DFT results

Q: What does r²SCAN+rVV10 give for La4N2Se3 (C2/c)?
A: The Pugh's ratio B/G is 2.04, the longitudinal wave speed c<sub>L</sub> is 4.33 km s⁻¹, the transverse sound velocity is 2.36 km s⁻¹, the average elastic wave velocity v<sub>m</sub> is 2.63 km s⁻¹, the Debye characteristic temperature is 267 K and the minimum lattice thermal conductivity is 0.59 W/m-K.

Q: What does r2SCAN give for Ta<sub>2</sub>Ru<sub>5</sub>AlB<sub>2</sub> (P4/mbm, tetragonal)?
A: The tantalum 5d occupation number per atom is 3.7, the Ta 5d-band center vs. E<sub>F</sub> (occupied states) is -2.98 eV, the ruthenium 4d occupation number per atom is 7.3, the Ru 4d-band center vs. E<sub>F</sub> (occupied states) is -2.92 eV, the aluminum 3p occupation number per atom is 2.2 and the Al 3p-band center vs. E<sub>F</sub> (occupied states) is -3.45 eV.

Task: estimate the r2SCAN result for MgHf (P4/nmm, tetragonal).
Answer: electron count per formula unit in the interstitial region 0.09

Task: estimate the r²SCAN shifted to the HSE06 gap result for Li<sub>5</sub>BiS<sub>4</sub> (Immm, orthorhombic).
Answer: a-axis refractive index at 589 nm 2.65, n<sub>b</sub>(589 nm) 2.68 and index of refraction along c at a wavelength of 589 nm 2.58

Task: estimate the r2SCAN result for LaAu<sub>4</sub>Cd<sub>2</sub> (I4/mmm, tetragonal).
Answer: calculated bandgap energy 0.0 eV

Q: What does r2SCAN give for CeRu2Ge2 (I4/mmm)?
A: The average volume per atom is 18 Å3/atom.

Task: estimate the r2SCAN result for Ca<sub>3</sub>In<sub>2</sub>Ga<sub>3</sub> (Cmcm, orthorhombic).
Answer: L* (CIELAB colour) 81, CIELAB a* -1, colour coordinate b* 0.00 and CIELAB chroma 1

Task: estimate the r2SCAN result for Sr2EuPaO6 (C2/m).
Answer: magnetization 0.43 T

Q: What does r2SCAN give for Mg<sub>5</sub>Ir<sub>6</sub>Sn (Cmmm, orthorhombic)?
A: The 44 component of the elastic stiffness tensor in Voigt notation is 113 GPa, the 55 component of the elastic stiffness tensor in Voigt notation is 113 GPa and the 66 component of the elastic stiffness tensor in Voigt notation is 67.2 GPa.

Task: estimate the HSE06 result for C<sub>12</sub>H<sub>12</sub>Cl<sub>4</sub>Cu<sub>2</sub>N<sub>6</sub> (C2/c, monoclinic).
Answer: size of the largest magnetic moment inside any copper atomic sphere 0.68 μ_B

Task: estimate the r2SCAN result for Ta<sub>4</sub>CTe<sub>5</sub> (C2/m, monoclinic).
Answer: calculated energy gap including spin-orbit interaction 0.00 eV

Task: estimate the r2SCAN result for Ti<sub>3</sub>V<sub>3</sub>Sn<sub>2</sub> (Pmm2, orthorhombic).
Answer: bare plasma frequency ω<sub>pl</sub> 1.66 eV, root mean square (RMS) electron velocity on the Fermi surface 1.48 ×10⁵ m/s, ρ·λ 28.6 ×10⁻¹⁶ Ω m², smallest principal plasma frequency 1.43 eV, plasma frequency along the direction where it is highest 1.97 eV and ρλ product along the best axis 21.9 ×10⁻¹⁶ Ω m²

Q: What does HSE06 give for NaUVO5 (C2/c)?
A: The calculated bandgap energy is 2.1 eV.

Task: estimate the r²SCAN+U result for Cs2TlFeO4 (I-4).
Answer: E<sub>form</sub> -1.4 eV per atom

Task: estimate the r²SCAN+rVV10 result for K3La3US8 (R-3m).
Answer: energy above hull (E<sub>hull</sub>) 40 meV per atom, E<sub>coh</sub> 5.18 eV per atom, density 3.78 g cm⁻³ and ΔH<sub>f</sub> (incl. SOC) -2.107 eV per atom

Q: What does r²SCAN+rVV10 give for C<sub>16</sub>H<sub>6</sub>O<sub>8</sub>Zn<sub>2</sub> (C2/c, monoclinic)?
A: The electron effective mass m* is 8.00 m_e.